{"compound": "an interstitial N2 molecule in amorphous In-Zn oxide (In:Zn = 2:1)", "system": "at a site beside a void where it rests at charge 0 as an N2 molecule, with N bonded to no metal, and N bonded to no metal, Fermi level at the conduction band minimum, against N2 gas", "method": "HISS", "remark": "a learned potential made the glass; not checked against measurements; without dispersion; one site in one model; includes a lasting rearrangement of the glass", "formation energy (charge 0) [eV]": 1.84}
{"compound": "zirconium monosilicide", "space_group": "Cmcm, no. 63", "system": "random vacancies on the Si sublattice, 12% of Si sites, equivalent to 6.2 per 100 total lattice sites", "method": "GGA-PBEsol", "root-mean-square displacement of the atoms from their lattice sites [Å]": 0.05, "largest principal strain against the perfect crystal at equal volume (in any cell, uncertain by up to 2 points) [%]": 0.7}
{"compound": "neutral complex [FeCl2(H2O)4] in water", "system": "octahedral coordination, spin multiplicity 5", "method": "ωB97M-V/SMD//B3LYP-D4 with no outer waters", "lowest Wiberg bond order from Fe to Cl": 0.26, "highest Wiberg bond order from Fe to Cl": 0.31, "Wiberg bond order from Fe to water": 0.13}
{"compound": "NH2-adsorbed slab of hydroxylated β-Ga2O3(010) with 5.8 terminal OH and 5.8 bridging OH per nm²", "system": "0.73 intact molecules per nm²", "method": "r2SCAN+rVV10", "net Bader charge on the adsorbate [e]": 0.05, "vacuum level shift on adsorption [eV]": -0.35, "magnitude of the adsorbate's Hirshfeld spin moment [μB]": 0.89}
{"compound": "(01-12) surface of α-AlF3 at its pentacoordinate site", "system": "ligand transfer F* + SiHCl(CH3)2 → Cl* + SiHF(CH3)2, which hands Cl to a top Al atom (originally bonded to 5 F), surface unit cell of 1.92 nm²", "method": "r2SCAN+rVV10", "remark": "this method missed its lab check on barriers; the ligand ends on another atom", "overall barrier (largest rise from any state to a later one, desorption included) [eV]": 1.07}
{"compound": "amorphous InGaZnO4", "system": "O atom (bonded to 3 In and 1 Ga; 3.75 Å from the defect) at an O vacancy (charge +2; the missing O was bonded to 2 In, 1 Ga and 1 Zn; nearest metals Ga at 2.2 Å, Zn at 2.4 Å, In at 2.4 Å, In at 3.0 Å and Zn at 3.4 Å)", "method": "HSE06 on r2SCAN geometries", "remark": "such values missed their lab check; a learned potential made the glass", "quadrupole coupling C_Q of ¹⁷O [MHz]": -2.68}
{"compound": "gas-phase reaction AlCl2(NEtMe) → AlHCl2 + MeN=CHMe", "method": "CCSD(T)//PBE0-D3(BJ)", "remark": "not checked against measurements; the saddle lies below the separated products", "activation enthalpy at 298 K (one step) [kJ/mol]": 147.4}
{"compound": "the gas-phase dissociative ionization e⁻ + GeMe3(vinyl) → GeMe3⁺ + C2H3 + 2 e⁻", "method": "ωB97M-V//ωB97X-D3(BJ)", "remark": "not checked against measurements", "thermochemical threshold energy at 0 K [eV]": 10.01}
{"compound": "N2H4* + I* → NH2NH* + HI* step on the (111) surface of Mo", "method": "rev-vdW-DF2", "remark": "this method missed its lab check", "activation barrier from the separately adsorbed reactants [eV]": 2.39}
{"compound": "charge-compensated Y/Ti co-doped polar orthorhombic ZrO2 (Pca2_1) with Y on 12.5% and Ti on 6.25% of cation sites and vacancies on 3.12% of O sites", "system": "stress-free, one Zr26Y4Ti2O62 SQS, monodomain, 1 = long axis, 3 = polarization direction with fluorite as the nonpolar reference", "method": "r2SCAN+rVV10", "remark": "not checked against measurements; the polar phase is strongly distorted", "piezoelectric constant d33 [pm/V]": -1.0, "piezoelectric constant d31 [pm/V]": -0.6, "piezoelectric constant d32 [pm/V]": -1.2, "piezoelectric constant d15 [pm/V]": 0.3, "piezoelectric constant d24 [pm/V]": 11.9, "piezoelectric constant d33,f of a clamped film (along c) [pm/V]": -1.58}
{"compound": "diamond cubic silicon", "system": "silver on a lattice site, charge -1, spin 1, about C3v symmetry, nucleus: Si with 3 Si at 2.32 Å and 1 Ag at 2.41 Å, 2.41 Å from the atom with the most spin", "method": "DD-PBE0 on HSE06 geometries", "remark": "the ground state is unsure; rough, as it's sensitive to the k-mesh; the isotropic part lacks core polarization", "isotropic ²⁹Si hyperfine coupling a [MHz]": 12.0, "axial ²⁹Si hyperfine coupling b (A∥ = a + 2b) [MHz]": 0.36}
{"compound": "RuOF* → RuO* + F* on Ru(0001) already carrying 13.8 × 10¹⁴ Zn adatoms/cm²", "system": "1.02 nm² surface supercell", "method": "r2SCAN+rVV10//rev-vdW-DF2", "remark": "the same calculation in rev-vdW-DF2 missed its lab check on clean surfaces' barriers", "activation barrier from the adsorbed reactant [eV]": 0.19, "energy of the transition state less that on the clean surface, both relative to the gas [eV]": -1.70}